{"formula": "tetragonal KZn₂Ga₂", "sg": "P4/nmm", "case": "(100) surface plane, 8.9-Å-thick slab", "xc": "DFT (PBE)", "work function [eV]": 3.39}
{"formula": "hexagonal MgPb₂", "sg": "P-6m2", "case": "(11-20) surface plane, 6.9-Å-thick slab", "xc": "DFT-LDA", "work function [eV]": 3.77}
{"formula": "ZrTiSe₄", "case": "niobium atom occupying a titanium lattice site (NbTi) in a sheet, 16.7% Nb substitution", "xc": "DFT (PBE)", "work function [eV]": 5.25}
{"formula": "MnS", "case": "(001) film, about 12 Å thick", "xc": "DFT (PBEsol)", "remark": "not the ground state", "work function [eV]": 4.04}